Q: What does r2SCAN meta-GGA give for S-doped 4H-SiC (P6₃mc, 1.3×10²¹ cm⁻³, 2.78% of C sites substituted) (periodic array of neutral dopants, site beside 4 Si (hexagonal), at the undoped r2SCAN lattice, second-lowest competing form, moved to the site beside 4 Si (quasi-cubic), site symmetry 3m) (remark: not checked against measurements)?
A: The energy relative to the preferred form with site symmetry m is 0.27 eV, the mean nearest-neighbor distance of S is 2.189 Å, the shortest nearest-neighbor distance of S is 2.188 Å, the longest nearest-neighbor distance of S is 2.191 Å and the displacement of S from the lattice site is 0.00 Å.

Q: What does r²SCAN ΔSCF on r²SCAN+rVV10 geometries give for an N atom (bonded to 2 C and Si, and to Hf of the surface) of intact adsorbed SiMe2(NMe2)2 on bare (001) surface of monoclinic HfO$_2$ (coverage 0.95 × 10¹⁴ cm⁻²) (remark: not checked against measurements; the surface is metastable, as it has a lower form; a bond of the surface opens)?
A: The core-level N 1s binding-energy shift (relative to N bonded to 2 C and Si in gaseous SiMe2(NMe2)2) is 1.33 eV, the initial-state part of the N 1s shift (relative to N bonded to 2 C and Si in gaseous SiMe2(NMe2)2) is 2.70 eV and the final-state (screening) part of the N 1s shift (relative to N bonded to 2 C and Si in gaseous SiMe2(NMe2)2) is -1.37 eV.